[r2SCAN on r2SCAN+rVV10 geometries] bare monoclinic HfO2(-111), O atom (in C3H7O; bonded to C, and to Hf of the surface) of the adsorbed product of the step Ti(OiPr)4 → Ti(OiPr)3* + OiPr*, coverage 0.76 per nm² (remark: the product may have lower forms): O Bader charge (ground state) = -1.23 e, QTAIM charge of O in the presence of the core hole, including the hole's charge = -0.73 e, core-hole-induced increase in the adsorbate's Bader electron count (overestimates CT) = 0.23
[DFT (r2SCAN)] monoclinic ZrO2 in P2_1/c, defect pair of a Mg substitutional on Zr and a C substitutional on O, charge -2, on the O site with 3 Zr at 2.05 to 2.16 Å, atom: O with 2 Zr at 2.01 to 2.14 Å and 1 Mg at 2.06 Å, 2.1 Å from the defect: net Bader charge on O in the ground state = -1.35 e, Bader charge difference Δq of O (defective minus pristine crystal) = -0.05 e